Calculated properties

Q: What does r2SCAN give for AgScF₄ in P2₁/c, No. 14?
A: The electric field gradient Vzz at Ag is 11.9 ×10²¹ V/m², the ηQ(Ag) is 0.51, the electric field gradient Vzz at Sc is -3.98 ×10²¹ V/m², the ηQ(Sc) is 0.15, the magnitude of the Sc quadrupole coupling constant is 21.2 MHz and the highest-frequency Sc NQR line is 4.53 MHz.

Task: estimate the r2SCAN+rVV10 result for Fr₄HgAs₂ in R3̄m, No. 166.
Answer: energy offset between the first and second valence bands 0.32 eV

Task: estimate the r2SCAN result for FrCo₅Se₈ in C2/m, No. 12.
Answer: electric field gradient Vzz at Fr 17.3 ×10²¹ V/m² and ηQ(Fr) 0.86

Q: What does r2SCAN give for Na₃ReF₈ in I4/mmm, No. 139?
A: The highest spin moment in any atom-centred sphere is 1.09 μB.

Q: What does r2SCAN give for V₄Ru₄Rh₅ in I4/m, No. 87?
A: The plasma energy is 3.39 eV, the root-mean-square Fermi velocity is 2.69 ×10⁵ m/s, the product of resistivity and mean free path is 12.5 ×10⁻¹⁶ Ω m², the smallest principal plasma frequency is 3.03 eV, the plasma frequency along the direction where it is highest is 4.00 eV and the figure of merit ρλ along the optimal transport axis is 9.25 ×10⁻¹⁶ Ω m².

Task: estimate the r2SCAN result for ThMgGe₂ in I4/mmm, No. 139.
Answer: distance between the nearest magnesium and germanium atoms 2.75 Å, minimum Ge–Ge interatomic distance 2.93 Å and distance between the nearest thorium and germanium atoms 3.08 Å

Q: What does r2SCAN give for SrAg6F8 in R-3?
A: The energy above hull (E_hull) is 58 meV atom⁻¹, the atomisation energy per atom is 3.45 eV per atom and the calculated density is 6.28 g/cm³.

Q: What does r2SCAN give for Sr₃Zn₂Ge₂ in C2/m, No. 12?
A: The distance between the nearest zinc and germanium atoms is 2.57 Å and the distance between the nearest strontium and zinc atoms is 3.17 Å.